First-principles data

Task: estimate the rev-vdW-DF2//r2SCAN+rVV10 result for the reaction C4H9S* + NH3 → BuSH + NH2* at a full inhibitor layer of butanethiol (bound by BuSH → C4H9S* + ½ H2; 6.1 per nm²) on bare Cu(111) (1.48 nm² cell) (remark: r2SCAN+rVV10 missed its lab check on layers' densities and losses; a higher saddle may lie on the way; other bonds change too).
Answer: largest Ea from a path minimum 1.09 eV

Q: What does HSE06-D3(BJ)//r2SCAN+rVV10 with a ωB97M-V cluster correction give for the reaction Si-H* + MoO2Cl2 → Si-MoO2Cl* + HCl (with one of its O inserted into a bond of the surface) on Si(100) (2×1) reconstructed surface with every dimer atom capped by one H (1.18 nm² of surface per supercell) (remark: r2SCAN+rVV10 missed its lab check on barriers; a spin crossing wasn't calculated; a structure isn't fully relaxed; other bonds change too; the saddle may be that of another motion)?
A: The largest Ea from a path minimum is 0.85 eV.